| formula | system | functional | remark | ¹⁷O nuclear quadrupole coupling e²Qq/h [MHz] | net spin within the atom's Voronoi cell [electrons] |
|---|---|---|---|---|---|
| 3C-GaP | O_P–Si_Ga center, charge -1, spin 1/2, about C1 symmetry, nucleus: O with 1 Si at 1.60 Å and 1 Ga at 1.94 Å, part of the defect, 2.87 Å from the atom with the most spin | r2SCAN on HSE06 geometries | this charge is never the stable one | -6.01 | 0.033 |